Computed values

According to HISS, the (010) surface plane of monoclinic titanium tantalum selenide (TiTa2Se4) [C2/m, #12] (film thickness 8.5 Å) (remark: doubtful: it includes the strain energy of another functional's geometry) has a surface energy σ of 1.04 J/m2. According to PBEsol, the (110) surface plane of cubic cobalt nickel arsenide (CoNiAs) [F-43m, #216] (film thickness 7.6 Å) has a surface energy σ of 1.62 J/m2. At the HSE06 level, the (001) surface plane of monoclinic platinum germanide (Pt5Ge2) [C2/c, #15] (film thickness 11.1 Å) (remark: doubtful: it includes the strain energy of another functional's geometry) shows a surface energy σ of 1.66 J/m2. According to HSE06, the (010) surface of TiVS3 [P21/m] (9.7 Å film) (remark: doubtful: it includes the strain energy of another functional's geometry) has a surface energy σ of 0.64 J/m2.